Calculated properties

[HSE06 on r2SCAN geometries] low-density amorphous InGaZnO4 (4.75 g/cm³), O atom (bonded to 1 In, 1 Ga and 1 Zn at 1.85 to 2.04 Å), quenched, defect-free, sample ID 6 (remark: such values missed their lab check; a learned potential made the glass): quadrupole coupling C_Q of ¹⁷O = 5.52 MHz
[transition-state theory on rev-vdW-DF2//r2SCAN+rVV10] clean W(110) surface, reaction Hthd → C11H19O2* + H* (in which further bonds part too; Hthd = 2,2,6,6-tetramethyl-3,5-heptanedione (enol)), A = 1.48 nm², P = 10 Pa (remark: this method missed its lab check on sticking probabilities; other bonds change too): log10 of the reverse rate constant in s⁻¹ (250 °C) = 3.2
[r2SCAN+rVV10] hydroxylated m-ZrO2(-111) with 4.5 × 10¹⁴ bridging OH/cm², reaction Ru(tmm)(CO)3 → Ru(tmm)(CO)2* + CO (Ru(tmm)(CO)3 = tricarbonyl(trimethylenemethane)ruthenium) at a full inhibitor layer of (dimethylamino)trimethylsilane (bound by SiMe3(NMe2) + H* → SiC3H9* + C2H7N; 3.0 per nm²), less one molecule per cell,, 1.33 nm² surface unit cell (remark: an unconfirmed saddle): reacting Ru-O distance at the transition state = 2.82 Å, reacting Ru-C distance at the transition state = 2.89 Å
[HSE06 ΔSCF on r2SCAN+rVV10 geometries] La2O3(0001) (hexagonal phase, clean surface), surface O atom (bonded to 3 La, and to Si of the adsorbate; 0.5 Å above the adsorbate-free surface's top heavy atom) beside the adsorbed product of the step SiMe3(NMe2) → SiMe3* + NMe2*, surface concentration Γ = 0.83 nm⁻² (remark: its lab check passed, but had no case like this; the substrate's O line converged slowly; the product may have lower forms; a little less sure, as it converged slowly): core-level O 1s binding-energy shift (relative to the substrate's own line) = 2.09 eV
[HSE06] cristobalite-like GeSe2 (I-42d), As-on-Ge substitution (As_Ge) (remark: a charge may not be stable; this method missed its lab check on levels): emission width at 300 K (hole capture at charge -1) = 0.37 eV
[scalar-relativistic Hartree-Fock] an isolated pair of neutral Zr and Ta atoms, lowest electronic state found, head-on collision, by centre-of-mass energy (remark: not checked against measurements): distance of closest approach (at 300 eV) = 0.939 Å, distance of closest approach (at 1000 eV) = 0.699 Å, distance of closest approach (at 3000 eV) = 0.516 Å
[LDA] antipolar orthorhombic (Pbca) Hf0.5Zr0.5O2 with Mg on 3.12% of the cation sites and compensating vacancies on 1.56% of the O sites, clamped to the polar phase's (001) plane at 0% biaxial strain, in its own lowest orientation, one quasi-random Zr16Hf15MgO63 cell (remark: not checked against measurements): energy relative to the polar Pca21 film = -11.3 meV per formula unit
[DLPNO-CCSD(T)/CBS//B3LYP-D4 plus ωB97M-V/SMD solvation with no outer waters] aqueous equilibrium [SiO2(OH)2]²⁻ + C2H5NO2 + H2O ⇌ [Si(C2H4NO2)(OH)5]²⁻, ligand, in any protonation state: glycinate (remark: not checked against measurements, and ωB97M-V/SMD's mean absolute error on binding constants is 8.1 log units): log10 of the equilibrium constant at 25 °C = -2.0
[HSE06] Si, Al substitutional next to a Sn substitutional (Al_Si–Sn_Si), ground-state structure at each charge state q: change in formation energy at a hydrostatic volume change of -1.5% (charge 0) = 155 meV, change in formation energy at a hydrostatic volume change of +1.5% (charge 0) = -152 meV, change in formation energy at -2% biaxial strain in the (001) plane in the most favourable orientation (charge 0) = 203 meV, change in formation energy at +2% biaxial strain in the (001) plane in the most favourable orientation (charge 0) = -297 meV, change in formation energy at -1% strain under uniaxial stress along [110] in the most favourable orientation (charge 0) = 19 meV, change in formation energy at +1% strain under uniaxial stress along [110] in the most favourable orientation (charge 0) = -89 meV
[HISS] alpha-quartz SiO2 (P3221), Te on O's site, net spin 1 μB at charge +3 and 2 μB at charge +2 (remark: it has rearranged away from the named sites; an unsure charge correction; such values missed their lab check): relaxation energy (charge +3, from the geometry of charge +2) = 2.05 eV, Huang Rhys factor (charge +3, from the geometry of charge +2) = 72, effective phonon energy (charge +3, along the +3/+2 configuration coordinate) = 25 meV, relaxation energy (charge +2, from the geometry of charge +3) = 2.53 eV, Huang Rhys factor (charge +2, from the geometry of charge +3) = 160, effective phonon energy (charge +2, along the +3/+2 configuration coordinate) = 14 meV
[transition-state theory on RPBE with r2SCAN+rVV10's prefactor] single Ti atom adsorbed on Cu(100) (remark: the same calculation in r2SCAN+rVV10 missed its lab check on barriers; the prefactor is assumed, and may be tenfold off): rate per path of exchange with a surface atom (25 °C) = 150 s⁻¹, rate per path of exchange with a surface atom (100 °C) = 18000 s⁻¹, rate per path of exchange with a surface atom (250 °C) = 4.3e+06 s⁻¹, rate per path of exchange with a surface atom (400 °C) = 8.9e+07 s⁻¹
[DD-RSH-CAM] alpha-Si3N4, Ca-on-Si substitution (Ca_Si), at the 6c position, 4 × N at ⟨d⟩ = 1.74 Å: highest stable charge = 4 e, lowest stable charge = -2 e
[ωB97M-V//ωB97X-D3(BJ)] gaseous W(NH2)3, name: triamidotungsten: electronic energy of the doublet relative to the quartet = 0.21 eV
[r2SCAN] a-InGaZnO (In:Ga:Zn = 4:2:3), In atom (bonded to 6 O; 2.72 Å from the defect) at an O vacancy holding one H (charge -1; as H on metal; the missing O was bonded to 1 In, 1 Ga and 2 Zn; nearest metals In at 1.4 Å, In at 2.1 Å, In at 2.1 Å, Zn at 3.0 Å and Ga at 3.4 Å) (remark: not checked against measurements; a learned potential made the glass; metals trap two of the electrons, and in HSE06 such forms are almost never as stable as charge +1; without the cell's charged background, about 0.2 eV higher per unit of positive charge; with the core hole its sign may differ): initial-state In 1s binding-energy shift (relative to its element's mean in the defect-free film) = 0.78 eV, initial-state In 1s binding-energy shift (relative to the same atom without the defect) = 0.09 eV
[r2SCAN on rescaled PBEsol geometries] Co (P63/mmc), free-standing 0.43 nm thick (10-10) film, 4 atomic layers, both faces Co-terminated and cut 0.71 Å above the next layer: density of states at the Fermi level = 0.864 states/(eV atom)
[r2SCAN] gallium arsenide GaAs (F-43m), tellurium on the arsenic sublattice at the As-core 90° Shockley partial dislocation, Burgers vector 1/6⟨112⟩, line along ⟨110⟩, glide plane (111), core structure: glide set, with the double-period reconstruction, one defect per 16.0 Å of line (remark: this method missed its lab check in Si; includes the potential of a charged line, which depends on the cell): binding energy to the dislocation (positive if they attract, Fermi level 0.2 eV above the valence band) = -0.04 eV, binding energy to the dislocation (positive if they attract, Fermi level 0.82 eV above the valence band) = 1.47 eV
[rev-vdW-DF2] single ruthenium adatom on suspended monolayer TaS2 (1H polytype) without defects (remark: not checked against measurements): barrier to pass through the sheet from its deepest site = 2.88 eV
[PBEsol] lutetium-doped wurtzite AlN (8.33% of cation sites), (0001) film, +1% biaxial strain, Al44Lu4N48 SQS cell, homogeneous polarization switching via the h-BN-like structure (remark: not checked against measurements): switching barrier = 290.3 meV per formula unit, energy of the reversed state relative to the start, with the dopants left in place = 0.2 meV per formula unit, spontaneous polarization (half the charge switched along c) = 121.8 μC/cm²
[r2SCAN+rVV10] polar orthorhombic (Pca21) Hf0.5Zr0.5O2 with Dy on 18.8% of the cation sites and compensating vacancies on 4.69% of the O sites, stress-free, one quasi-random Hf13Zr13Dy6O61 cell (remark: the polar phase is strongly distorted; a more distorted form of the stress-free polar phase is lower): volume per cation site = 34.54 Å³, mean polar displacement of the anions from their fluorite sites = 0.185 Å
[rev-vdW-DF2] CH2CHCH2* → CH2CHCH* + H* on Mo(110) (remark: this method missed its lab check): activation barrier from the adsorbed reactant = 0.53 eV
[scalar-relativistic r2SCAN] isolated neutral Ne–Sr diatomic system, most stable electronic state found within the spin-unrestricted approach: expectation value of S² (1.8 Å apart) = 0.00, expectation value of S² (2 Å apart) = 0.00, expectation value of S² (2.2 Å apart) = 0.00, expectation value of S² (2.4 Å apart) = 0.00, expectation value of S² (2.6 Å apart) = 0.00, expectation value of S² (2.8 Å apart) = 0.00
[PBEsol on HSE06 geometries] bixbyite In2O3 (Ia-3), Ga-on-In substitution (Ga_In), charge +1, spin 1/2, on the In site with 6 O at a mean 2.18 Å, about C1 symmetry, nucleus: In with 6 O at 2.12 to 2.23 Å, 2.23 Å from the atom with the most spin: quadrupole coupling eQVzz/h of ¹¹⁵In = -104 MHz, net spin on the atom (in its Voronoi cell) = -0.005 electrons
[PBE0-D3(BJ)//ωB97X-D3(BJ)] the gas-phase dissociation AsH(CF3) → As(CF3) + H (remark: not checked against measurements): bond dissociation energy at 0 K = 2.88 eV
[r2SCAN+rVV10//rev-vdW-DF2] ZnF2* → ZnF* + F* on Ru(0001) (remark: this method puts whole depositions too far uphill): reaction energy (each species adsorbed separately) = 0.11 eV
[r2SCAN-D4//ωB97X-D3(BJ)] gaseous Hf(SH)4, name: tetrakis(sulfanyl)hafnium (remark: not checked against measurements): vertical ionization energy = 9.23 eV, adiabatic ionization energy = 8.96 eV, vertical electron affinity = 0.64 eV, adiabatic electron affinity = 1.22 eV, anion vertical detachment energy = 1.65 eV
[LDA on r2SCAN+rVV10 geometries] unsupported (111) nanosheet of 2 cation layers taken from the cubic P-43m polymorph of HfO2, pristine surface (remark: not checked against measurements): energy of the crystal that it was cut from relative to the bulk monoclinic (P21/c) phase = 127.7 meV per cation
[RPBE//rev-vdW-DF2] the reaction Co(tmeda)Cl2* + SiCl3* → Co(tmeda)Cl* + SiCl4* on Si-terminated CoSi2(111), tmeda: tetramethylethylenediamine (remark: this method puts whole depositions too far uphill): reaction energy (each species adsorbed separately) = -0.05 eV
[LDA] wurtzite AlN with In on 33.3% of the cation sites, stress-free, one quasi-random Al32In16N48 cell, uniform polarization reversal through the layered hexagonal structure (remark: not checked against measurements): switching barrier = 324.9 meV per formula unit, energy of the reversed state relative to the start, with the dopants left in place = -0.2 meV per formula unit, spontaneous polarization (half the charge switched along c) = 127.8 μC/cm²
[PBEsol] P substituting for Ti at the (113) twin boundary in C54 TiSi2, one solute atom per 0.72 nm², with a the shortest axis and c the longest (remark: not checked against measurements; the fracture surfaces are metastable): Rice-Wang change in the work of separation per solute atom (negative if embrittling) (solute at its most stable site on either fracture surface) = -1.96 eV
[rev-vdW-DF2 on r2SCAN+rVV10 geometries] isolated Fe atom on substrate-free single-layer h-BN with a 21.8° misorientation tilt boundary of pentagons and heptagons having homonuclear B-B bonds (remark: not checked against measurements; assumes that the spin changes freely): barrier to pass through the sheet from where it lands (from above) = 1.41 eV, barrier to pass through the sheet from where it lands (from below) = 1.10 eV
[ωB97M-V/SMD//B3LYP-D4] third transition state in the aqueous cleavage of the Ge-Ge bond of GeH(GeH3)F-GeH3 (a cluster model of germanium) by water, 3 further explicit waters, in pure water, associative path; at this point: H transfer: intrinsic atomic orbital charge on the central Ge = 1.09 e, intrinsic atomic orbital charge on the leaving Ge = -0.19 e
[optB88-vdW//PBE0-D3(BJ)] gas-phase reaction Si(CH3)3(N(C(CH3)(NCH3))(CH3)) → Si(CH2)(CH3)(N(C(CH3)(NCH3))(CH3)) + CH4 (remark: not checked against measurements): reaction enthalpy at 298 K = 156.3 kJ/mol